Calculated properties

Calculations on La2Ta3O8S2 (space group Pnnm, orthorhombic) with r2SCAN meta-GGA yield a mean Bader charge (La) of 2.19 e, a mean Bader charge (Ta) of 2.75 e, a mean Bader charge (O) of -1.29 e and a mean Bader charge (S) of -1.16 e.

With r2SCAN meta-GGA, we obtain for La6CO2N3 (space group C2/m) a mean Bader charge (La) of 1.74 e, a mean Bader charge (C) of -2.01 e, a mean Bader charge (O) of -1.46 e and a mean Bader charge (N) of -1.83 e.

Calculations on the La-Y-Co compound LaY3Co2 (space group C2/m, monoclinic) with r2SCAN meta-GGA yield a mean Bader charge (La) of 0.70 e, a mean Bader charge (Y) of 0.79 e and a mean Bader charge (Co) of -1.53 e.

Calculations on Na6Mn2V4O15 (space group P2/c) with r2SCAN+U yield a mean Bader charge (Na) of 0.89 e, a mean Bader charge (Mn) of 1.62 e, a mean Bader charge (V) of 2.25 e and a mean Bader charge (O) of -1.17 e.

Calculations on the Y-Mg-Pt compound Y3MgPt8 (space group R3m, rhombohedral) with r2SCAN meta-GGA yield a mean Bader charge (Y) of 1.79 e, a mean Bader charge (Mg) of 1.56 e and a mean Bader charge (Pt) of -0.86 e.

Calculations on MgPt5Sb (space group P4/mmm) with r2SCAN meta-GGA yield a mean Bader charge (Mg) of 1.67 e, a mean Bader charge (Pt) of -0.52 e and a mean Bader charge (Sb) of 0.93 e.

Calculations on Mn3V2Si3O12 (space group P-1) with r2SCAN+U yield a mean Bader charge (Mn) of 1.59 e, a mean Bader charge (V) of 2.01 e, a mean Bader charge (Si) of 3.30 e and a mean Bader charge (O) of -1.56 e.

Calculations on Tm2MgSe4 spinel with r2SCAN+rVV10 yield a mean Bader charge (Tm) of 1.92 e, a mean Bader charge (Mg) of 1.66 e and a mean Bader charge (Se) of -1.38 e.

With r2SCAN meta-GGA, we obtain for the strontium palladium copper arsenide Sr2PdCu3As4 (space group P-4m2, tetragonal) a mean Bader charge (Sr) of 1.42 e, a mean Bader charge (Pd) of -0.37 e, a mean Bader charge (Cu) of 0.07 e and a mean Bader charge (As) of -0.67 e.

With r2SCAN meta-GGA, we obtain for CaPtGe2 (space group Immm) a mean Bader charge (Ca) of 1.41 e, a mean Bader charge (Pt) of -1.28 e and a mean Bader charge (Ge) of -0.07 e.

Calculations on KZr2(AsO4)3 (space group R-3c, rhombohedral) with r2SCAN meta-GGA yield a mean Bader charge (K) of 0.90 e, a mean Bader charge (Zr) of 2.80 e, a mean Bader charge (As) of 2.93 e and a mean Bader charge (O) of -1.27 e.

With r2SCAN meta-GGA, we obtain for Cu4Sb (space group I4/m) a mean Bader charge (Cu) of 0.01 e and a mean Bader charge (Sb) of -0.06 e.

With r2SCAN meta-GGA, we obtain for the sodium lithium manganese hydride NaLi2MnH6 (space group R3, rhombohedral) a mean Bader charge (Na) of 0.85 e, a mean Bader charge (Li) of 0.88 e, a mean Bader charge (Mn) of 0.94 e and a mean Bader charge (H) of -0.59 e.

Calculations on gadolinium iodate (Gd(IO3)3) (space group P21/c, monoclinic) with r2SCAN meta-GGA yield a mean Bader charge (Gd) of 2.30 e, a mean Bader charge (I) of 2.73 e and a mean Bader charge (O) of -1.16 e.

Calculations on the Sr-Pt-In compound Sr6Pt2In (space group Immm, orthorhombic) with r2SCAN meta-GGA yield a mean Bader charge (Sr) of 1.12 e, a mean Bader charge (Pt) of -2.05 e and a mean Bader charge (In) of -2.16 e.

With r2SCAN+rVV10, we obtain for RbYSeS (space group P63mc) a mean Bader charge (Rb) of 0.79 e, a mean Bader charge (Y) of 2.01 e, a mean Bader charge (Se) of -1.37 e and a mean Bader charge (S) of -1.43 e.